DFT results

DFT-PBEsol gives InBP₂(112̄0) surface [R3m] (film thickness 9.1 Å) a conduction band minimum below the vacuum level of 4.39 eV.
TASK gives Bi₂MnMgS₄Br₂(110) surface [C2/m] (film thickness 11.1 Å) (remark: not the ground state) a conduction band minimum below the vacuum level of 3.46 eV.
DFT (r2SCAN) gives Al₅InAs₆(100) surface [C2] (film thickness 6.1 Å) a conduction band minimum below the vacuum level of 4.85 eV.
EV93 gives GaCd₂CuS₄(010) surface [Cm] (film thickness 9.7 Å) a conduction band minimum below the vacuum level of 3.43 eV.